{"formula": "Ti", "sg": "Fm-3m, No. 225", "case": "(001) slab, 14.2 Å film", "xc": "GGA-PBEsol", "density of states within about 0.2 eV of the Fermi level [states/eV per atom]": 1.920}
{"formula": "intermetallic WMn", "sg": "Cmmm, No. 65", "case": "(010) slab, 8.6 Å film", "xc": "GGA-PBEsol", "density of states within about 0.2 eV of the Fermi level [states/eV per atom]": 1.004, "spin polarisation near the Fermi level [%]": 18.94, "largest spin moment on one atom [μB]": 1.911}
{"formula": "titanium niobium silicide TiNbSi4", "sg": "F222, No. 22", "case": "(110) slab, 8.3 Å film", "xc": "r²SCAN", "density of states within about 0.2 eV of the Fermi level [states/eV per atom]": 0.475}
{"formula": "GeC3", "sg": "Imm2", "case": "(100) surface, 7.1 Å film", "xc": "GGA-PBEsol", "density of states within about 0.2 eV of the Fermi level [states/eV per atom]": 0.127}